DFT results

With MACE-MPA-0 (machine-learned potential), we obtain for orthorhombic Nb5Pt (Cmmm) an enthalpy of formation of -0.26 eV atom⁻¹.
Calculations on tetragonal Be2CdHgSe4 (I-4) with GGA-PBEsol yield an enthalpy of formation of -0.57 eV atom⁻¹.
Calculations on monoclinic YSc3Al4Si4 (Cm) with GGA-PBEsol yield an enthalpy of formation of -0.64 eV atom⁻¹.
With HSE, we obtain for triclinic InB3AsPSb2 (P1) an enthalpy of formation of 0.22 eV atom⁻¹.
Calculations on K2SrCdBiSb (I212121) with r²SCAN yield an enthalpy of formation of -0.71 eV atom⁻¹.
Calculations on hexagonal ScHf2B6 (P6/mmm) with r²SCAN-L yield an enthalpy of formation of -0.98 eV atom⁻¹.
Calculations on trigonal ScAu2AgGa2 (P-3m1) with r²SCAN yield an enthalpy of formation of -0.47 eV atom⁻¹.
With optB86b-vdW, we obtain for cubic V2MoRu (Fm-3m) an enthalpy of formation of -0.27 eV atom⁻¹.
With r²SCAN, we obtain for tetragonal Ta2Nb5 (I4/mmm) an enthalpy of formation of 0.00 eV atom⁻¹.
With MACE-MPA-0 (machine-learned potential), we obtain for tetragonal BaAl2PtAu (I4mm) an enthalpy of formation of -0.77 eV atom⁻¹.
With PET-MAD-S 1.6 (machine-learned potential), we obtain for HfTiCu (I4mm) an enthalpy of formation of -0.12 eV atom⁻¹.
Calculations on tetragonal ScAgSe2 (P-42_1m) with SCAN (remark: doubtful: it includes the strain energy of another functional's geometry) yield an enthalpy of formation of -1.22 eV atom⁻¹.
Calculations on Ti2NiPt (P4mm) with DFT-LDA yield an enthalpy of formation of -0.56 eV atom⁻¹.
Calculations on cubic YTiIrZn (F-43m) with MACE-MPA-0 (machine-learned potential) yield an enthalpy of formation of -0.41 eV atom⁻¹.
With vdW-DF-cx, we obtain for hexagonal TiPtSi (P-62m) (remark: doubtful: it includes the strain energy of another functional's geometry) an enthalpy of formation of -1.00 eV atom⁻¹.
With DFT-LDA, we obtain for tetragonal Rh5Co (P4/mmm) (remark: doubtful: it includes the strain energy of another functional's geometry) an enthalpy of formation of 0.03 eV atom⁻¹.
With HSE, we obtain for trigonal W3RuN4 (P3m1) (remark: doubtful: it includes the strain energy of another functional's geometry) an enthalpy of formation of 0.17 eV atom⁻¹.
With AM05, we obtain for rhombohedral In2Ga2AlP5 (R3m) (remark: doubtful: it includes the strain energy of another functional's geometry) an enthalpy of formation of -0.32 eV atom⁻¹.
With PET-OMat-S (machine-learned potential), we obtain for tetragonal NbRhCu (I4mm) an enthalpy of formation of -0.22 eV atom⁻¹.
With HSE06+D3(BJ), we obtain for SnSTe (P21/c) an enthalpy of formation of -0.28 eV atom⁻¹.
With r²SCAN, we obtain for tetragonal DyMn2GeSi (I4mm) (remark: doubtful: it includes the strain energy of another functional's geometry) an enthalpy of formation of -0.53 eV atom⁻¹.
With HSE, we obtain for Lu2IrNi3 (R-3m) an enthalpy of formation of -0.56 eV atom⁻¹.
With HSE, we obtain for hexagonal ordered Cd0.5Zn0.5Se (P6_3mc) (remark: doubtful: it includes the strain energy of another functional's geometry) an enthalpy of formation of -0.78 eV atom⁻¹.
With r²SCAN+D3(BJ)+SOC, we obtain for hexagonal RbCsIn2Se4 (P-6m2) an enthalpy of formation of -1.05 eV atom⁻¹.